DFT results

Within DFT (PBEsol), a neutral Cu interstitial in AmOCl (P4/nmm) (24-atom cell, from the pure elements) (remark: doubtful) is found to have a defect formation energy of 1.77 eV.
A neutral Sb-on-Ge antisite (SbGe) (6-fold site) in monoclinic Ge2Sb4STe7 (Cm, monoclinic) (42-atom supercell, elemental reference states) was studied in PET-MAD-S 1.6 (machine-learned potential) (remark: doubtful: it includes the strain energy of another functional's geometry), where its defect formation energy equals -0.11 eV.
Within r2SCAN+rVV10, a neutral Mo-on-Se antisite (site 3 of 5) in Mo4S2Se5Te (P3m1) (36-atom cell, from the pure elements) is found to have a defect formation energy of 4.71 eV.
Within optB88-vdW, a neutral Te vacancy defect (VTe) (site 5 of 5) in monoclinic Sn3Ge5Se3Te5 (Pm, monoclinic) (32-atom supercell, elemental reference states) (remark: doubtful: it includes the strain energy of another functional's geometry) is found to have a defect formation energy of 0.91 eV.
A neutral S-on-Hf antisite (SHf) in a sheet of Hf2TiS6 (36-atom supercell, elemental reference states) was studied in DFT (LDA) (remark: doubtful: it includes the strain energy of another functional's geometry), where its defect formation energy equals 5.83 eV.
A neutral S-on-Te antisite (STe) (site 2 of 3) in monoclinic Ga8Te3Se4S (Pm, monoclinic) (32-atom supercell, elemental reference states) was studied in r2SCAN+D3(BJ), where its defect formation energy equals -0.77 eV.
A neutral Sn vacancy defect (VSn) in monoclinic SnMoSe4 (Cm, monoclinic) (36-atom supercell, elemental reference states) was studied in DFT (r2SCAN) (remark: doubtful: it includes the strain energy of another functional's geometry), where its defect formation energy equals 1.22 eV.
Within DFT (r2SCAN), a neutral Cl-on-N antisite (ClN) in tetragonal RbNiC2N2Cl (I4/mmm, tetragonal) (28-atom supercell, elemental reference states) is found to have a defect formation energy of 5.41 eV.
Within r2SCAN+SOC, a neutral Sb vacancy in Ca4GaSb (P4/mmm) (24-atom cell, from the pure elements) is found to have a defect formation energy of 4.16 eV.
A neutral Ni vacancy defect (VNi) (7-fold site) in rhombohedral Ca3Pt2Ni7 (R-3m, rhombohedral) (36-atom supercell, elemental reference states) was studied in DFT (PBEsol), where its defect formation energy equals 1.34 eV.
Within DFT (PBEsol), a neutral S vacancy defect (VS) (site 1 of 3) in monoclinic barium orthothiosilicate (Ba2SiS4) (P21/m, monoclinic) (28-atom supercell, elemental reference states) is found to have a defect formation energy of 2.88 eV.
Within TM, a neutral Fe vacancy defect (VFe) (site 4 of 4) in cubic Fe15Si (Pm-3m, cubic) (32-atom supercell, Fe-rich conditions) (remark: doubtful: it includes the strain energy of another functional's geometry) is found to have a defect formation energy of 2.54 eV.
Within MACE-MPA-0 (machine-learned potential), a neutral Al interstitial in Ga3AlN2As2 (Cm) (32-atom cell, from the pure elements) is found to have a defect formation energy of 1.39 eV.
A neutral H interstitial defect (H_i) in monoclinic In3GaN2As2 (Cm, monoclinic) (48-atom supercell, elemental reference states) was studied in DFT (PBEsol), where its defect formation energy equals -0.05 eV.
A neutral C vacancy defect (VC) in trigonal Ca2NiC2 (P-3m1, trigonal) (30-atom supercell, elemental reference states) was studied in PET-OMat-S (machine-learned potential), where its defect formation energy equals 2.09 eV.
Within hybrid DFT (HSE06), a neutral Pt vacancy defect (VPt) (site 2 of 5) in tetragonal Mg3Pt12Ag (P4/mmm, tetragonal) (32-atom supercell, elemental reference states) (remark: doubtful: it includes the strain energy of another functional's geometry) is found to have a defect formation energy of 1.36 eV.
Within hybrid DFT (HSE06), a neutral native Nb interstitial (Nb_i) in trigonal Nb10Si7 (P-31m, trigonal) (34-atom supercell, Nb-rich conditions) (remark: doubtful: it includes the strain energy of another functional's geometry) is found to have a defect formation energy of 2.98 eV.
A neutral Si vacancy defect (VSi) (site 2 of 9) in monoclinic ordered Sn0.25Si0.75 (Pm, monoclinic) (24-atom supercell, Si-rich conditions) was studied in DFT (r2SCAN), where its defect formation energy equals 1.00 eV.
A neutral Sc-on-Mg antisite in MgScTiS4 (Imma) (28-atom cell, from the pure elements) was studied in r2SCAN+D3(BJ) (remark: doubtful: it includes the strain energy of another functional's geometry), where its defect formation energy equals -0.74 eV.
A neutral Rh-on-vanadium antisite (Rh_V) in hexagonal V2RhC (P63/mmc, hexagonal) (32-atom supercell, elemental reference states) was studied in DFT (PBEsol), where its defect formation energy equals 1.67 eV.
A neutral Ge-on-Sn antisite (GeSn) (site 3 of 6) in monoclinic ordered Sn0.375Ge0.4375Si0.1875 (Pm, monoclinic) (32-atom supercell, elemental reference states) was studied in MACE-MPA-0 (machine-learned potential), where its defect formation energy equals -0.17 eV.
A neutral native Sb interstitial (Sb_i) in rhombohedral Al6As5Sb (R3, rhombohedral) (48-atom supercell, elemental reference states) was studied in DFT (r2SCAN), where its defect formation energy equals 3.93 eV.
Within PBEsol+D3(BJ), a neutral As vacancy defect (VAs) (site 2 of 6) in rhombohedral GaAl6PAs6 (R3m, rhombohedral) (42-atom supercell, elemental reference states) (remark: doubtful: it includes the strain energy of another functional's geometry) is found to have a defect formation energy of 4.08 eV.
A neutral Sb vacancy defect (VSb) in orthorhombic In3Al3As4Sb2 (C222, orthorhombic) (24-atom supercell, elemental reference states) was studied in PBEsol+D3(BJ) (remark: doubtful: it includes the strain energy of another functional's geometry), where its defect formation energy equals 2.75 eV.